DFT results

Within r²SCAN, CuAl3PN5 in C2221 is found to have a magnetization M of 0.0 μ_B/atom.

Within r²SCAN, CuW2N3 in P63/mmc is found to have a magnetization M of 0.0 μ_B/atom.

PbSn<sub>6</sub>GeTe<sub>8</sub> in Fm-3m, No. 225 was studied in r²SCAN+rVV10, where its magnetization M equals 0.0 μ_B/atom.

NaLi<sub>2</sub>Ba<sub>3</sub>Lu<sub>2</sub>YO<sub>9</sub> in C222<sub>1</sub>, No. 20 was studied in r²SCAN+rVV10, where its magnetization M equals 0.0 μ_B/atom.

Within r²SCAN+rVV10, Cs2AsSe2 in P21/c is found to have a magnetization M of 0.0 μ_B/atom.

Within r²SCAN, MgTi<sub>6</sub>Ru<sub>7</sub> in R-3, No. 148 is found to have a magnetization M of 0.0 μ_B/atom.

Within r²SCAN, Ti<sub>5</sub>Ge<sub>3</sub> in P6<sub>3</sub>/mcm, No. 193 is found to have a magnetization M of 0.0 μ_B/atom.

W3Si4As2 in I4/mmm was studied in r²SCAN+rVV10, where its magnetization M equals 0.0 μ_B/atom.